DFT results

According to optB88-vdW//rev-vdW-DF2, SiH2N(CH3)2* dissociation to SiHN(CH3)2* and H* on C54-phase TiSi2(131) with mixed Si/Ti termination (indexed with a < b < c) (remark: the same calculation in rev-vdW-DF2 missed its lab check) has a transition-state energy relative to the adsorbed reactant of 0.83 eV.
At the rev-vdW-DF2 level, *SiFN(CH3)2 → *SiN(CH3)2 + *F on Mo3Si(110) (Si-terminated) (remark: this method missed its lab check) shows a transition-state energy relative to the adsorbed reactant of 0.76 eV.
According to RPBE//rev-vdW-DF2, the reaction Mo(N(CH3)2)4* → Mo(CH3NCH2)(N(CH3)2)3* + H* on Mo(110) precovered with 4.6 H per nm² (1.75 nm² cell) has a transition-state energy relative to the adsorbed reactant of 0.45 eV, a transition-state energy referenced to the vapour-phase reactant of -0.08 eV and a ΔΔE_TS (covered − clean, each vs. gas phase) of 0.18 eV.
According to rev-vdW-DF2, the reaction NCH2CHN* → CH2CHN* + N* on Al/Ni-terminated NiAl(110) (remark: this method missed its lab check) has a transition-state energy relative to the adsorbed reactant of 1.41 eV.
According to RPBE//rev-vdW-DF2, the reaction Ta(NH3)F* → TaF* + NH3* on N-terminated ε-TaN(10-11) (remark: the barrier may be too low, as DFT didn't follow the whole path; the saddle is mainly another motion than the bond's breaking) has a transition-state energy relative to the adsorbed reactant of 0.42 eV.
At the rev-vdW-DF2 level, CH3C(O)CHC(CH2)O* → CH3C(O)CHCCH2* + O* on Al/Ir-terminated IrAl(110) (remark: this method missed its lab check) shows a transition-state energy relative to the adsorbed reactant of 1.01 eV.
According to rev-vdW-DF2, scission of surface-bound CHCCH into surface-bound CHC and CH on Rh(111) (remark: this method missed its lab check) has a transition-state energy relative to the adsorbed reactant of 1.24 eV.
At the rev-vdW-DF2 level, the reaction chain-C6* → 2 CCC* on Co/Si-terminated CoSi(100) (chain-C6: a chain of bare carbon atoms) (remark: this method missed its lab check; the barrier may be far too high, as the path may not begin at the reactant's lowest pose) shows a transition-state energy relative to the adsorbed reactant of 1.67 eV.
According to rev-vdW-DF2, the reaction CH2N* → HCN* + H* on Si-terminated HfSi(210) (axes b < c < a) (remark: this method missed its lab check) has a transition-state energy relative to the adsorbed reactant of 1.17 eV.
At the optB88-vdW//rev-vdW-DF2 level, the decomposition of surface-bound CHC to surface-bound C2 and H on Ru(0001) with 3.9 coadsorbed O atoms per nm² (lateral cell area: 1.02 nm²) (remark: the same calculation in rev-vdW-DF2 missed its lab check on clean surfaces' barriers; the layer rearranges into a higher form than its reference, and a lower one may exist) shows a transition-state energy relative to the adsorbed reactant of 1.47 eV, a reverse barrier referenced to the products adsorbed separately of 0.67 eV and a ΔΔE_TS (covered − clean, each vs. gas phase) of 0.78 eV.
At the RPBE//rev-vdW-DF2 level, the reaction CH2* → CH* + H* on Al/Co-terminated CoAl(110) shows a transition-state energy relative to the adsorbed reactant of 0.06 eV.
According to r2SCAN+rVV10//rev-vdW-DF2, the reaction cyclo[C(CH2CH3)(SiCl3)CHCHCHCH]* → (EtCp)* + SiCl3* on Ni/Si-terminated NiSi(010) (axes b < a < c) (remark: the same calculation in rev-vdW-DF2 missed its lab check; the barrier may be too low, as DFT didn't follow the whole path) has a transition-state energy relative to the adsorbed reactant of 2.22 eV and a transition-state energy referenced to the vapour-phase reactant of -0.27 eV.